MACE-MPA-0 (machine-learned potential) predicts that Ti6Ge2Si (#189) (remark: without LO-TO splitting) has a top optical phonon of 434 cm-1.

PET-MAD-S 1.6 (machine-learned potential) predicts that Hg3SSe2 (P3m1) (-2.4% uniaxial strain along [11-20], other dimensions held) (remark: without LO-TO splitting) has a top optical phonon of 271 cm-1.